## Ca2LaRuO6 (Pc)
r2SCAN results
mean Ru spin magnetic moment including the spin polarization it induces: 3 Bohr magnetons

## ZnFeRhO4 (No. 74)
r²SCAN+U results
mean Fe spin magnetic moment including the spin polarization it induces: 5 Bohr magnetons

## Cu2Mn3O8 (C2)
r2SCAN results
mean Cu spin magnetic moment including the spin polarization it induces: 0.87 Bohr magnetons

## Ti4V (No. 2)
r2SCAN results
mean V spin magnetic moment including the spin polarization it induces: 1.87 Bohr magnetons